DFT results

## normal spinel Al$_{2}$MgO$_{4}$, Mg$_\text{Al}$
DD-RSH-CAM results
remark: further charges may be stable
emission linewidth at 300 K for electron capture by the 0 charge state: 0.88 eV

## double perovskite RhZnLa$_{2}$O$_{6}$, (11$\bar{3}$) facet, O termination above 3 O
DFT (r2SCAN) results
work function: 4.93 eV

## tetragonal In$_{2}$S$_{3}$, In$_\text{i}$
r²SCAN with HSE06 band edges results
remark: further charges may be stable
(3+/2+) triple donor level above the valence band: 1.72 eV
(3+/2+) triple donor level below the conduction band: 0.15 eV
(2+/1+) double donor level above the valence band: 1.80 eV
(2+/1+) double donor level below the conduction band: 0.07 eV
(1+/0) donor level above the valence band: 1.85 eV
(1+/0) donor level below the conduction band: 0.02 eV

## FeAg$_{3}$F$_{8}$ in P1, (110) facet, 2 F termination above F and F, from the bulk band edges
hybrid DFT (HSE06) results
electron affinity: 8.84 eV

## ThCr2Si2-type Co$_{2}$ScSi$_{2}$, (001) facet, a half-occupied layer of Sc termination above Si
DFT (r2SCAN) results
work function: 3.26 eV

## Pb$_{0.057}$Ge$_{0.943}$Te in R3m, substitutionally disordered alloy
hybrid DFT (HSE06) results
calculated electronic band gap: 0.77 eV

## MgZn3S4 in P-43m, Li on Zn's site
r²SCAN with HSE06 band edges results
remark: further charges may be stable
number of unpaired electrons (q = 0): 1
number of unpaired electrons (q = -1): 0.00

## Sc$_{2}$S$_{3}$ in Fddd, Li$_\text{i}$
hybrid DFT (HSE06) results
(1+/0) donor level above the valence band: 1.97 eV
(1+/0) donor level below the conduction band: 0.02 eV

## GaYCa$_{2}$Te$_{5}$ in Cmc2$_{1}$, (010) facet, Te termination above Te
r²SCAN+rVV10 results
E$_{SS}$ − E$_{V}$ (filled surface states): 0.71 eV
direction-averaged surface stress (tensile positive): -0.3 N/m

## In(SeO3)(OH) in P-1, No. 2, Zn_In center, 2i site at (0.31, 0.69, 0.49), under the growth conditions most favorable for the defect
r²SCAN with HSE06 band edges results
remark: further charges may be stable
defect formation enthalpy with the Fermi energy at midgap: 0.50 eV

## Ba0.9Sr0.1MoO4 in I41/a, random alloy
hybrid DFT (HSE06) results
calculated electronic band gap: 5.54 eV

## KZn(HPO4)(H2PO4)·H2O in P-1, (110) surface, ending in H (out of HO) over H (out of HO), O (out of HO), K, O (out of HO) and H2PO, from the bulk band edges
DFT (r2SCAN) results
electron affinity: 0.54 eV

## Ti$_{7}$SiN$_{8}$ in Fm$\bar{3}$m, dilute-limit Cu incorporation
DFT (r2SCAN) results
remark: it replaces Si; with a chemical potential of 0.0 eV for the replaced atom
heat of solution ΔH$_{sol}$ from the pure element: -0.13 eV

## zinc blende ZnSe in F$\bar{4}$3m, diffusion of interstitial phosphorus, q=+1
hybrid DFT (HSE06) results
three-dimensional migration energy: 0.83 eV

## beta-Ge$_{3}$N$_{4}$ in P6$_{3}$/m, P$_\text{N}$, site 6h at 0.33 0.3 0.25, in equilibrium with the phases into which the crystal would decompose
r²SCAN with HSE06 band edges results
defect formation enthalpy with the Fermi energy at midgap: 3.60 eV

## Zr5Ge4 in P41212, (100) surface, ending in Ge over half a plane of Zr and Ge
DFT (r2SCAN) results
γ$_{surf}$: 1.79 J m⁻²